Simulation summary

With r2SCAN, we obtain for an unsupported 0.71-nm-thick nanosheet with (100) faces, made of cobalt disilicide (space group Fm-3m, cubic) (5 atomic layers, Si-terminated on both sides, ordered O adlayer of 7.1 atoms/nm² on the top surface, T = 300 K, transport along [011]) (remark: not checked against measurements) a Sharvin conductance per unit width with EF shifted by -0.2 eV of 6.25 G₀/nm, a Sharvin conductance per unit width with EF shifted by -0.1 eV of 6.32 G₀/nm, a Sharvin conductance per unit width with EF shifted by +0.1 eV of 5.75 G₀/nm and a Sharvin conductance per unit width with EF shifted by +0.2 eV of 5.59 G₀/nm.
With PBEsol on rescaled r2SCAN geometries, we obtain for an unsupported 0.45-nm-thick nanosheet with (112) faces, made of tantalum monoarsenide (space group I4_1md, tetragonal) (4-atomic-layer slab, asymmetrically terminated, topmost layer Ta, 300 K, J ∥ [1-10]) (remark: not checked against measurements; gapped, so only thermal carriers conduct and the value is very unsure) a conductance per unit width in the ballistic limit of 0.186 G₀/nm, a specific ballistic conductance Gb/A of 0.0322 ×10¹⁵ S/m², a Sharvin conductance per unit area relative to the bulk value of 0.736 and a conductivity normalised by its bulk value at the same constant τ of 0.313.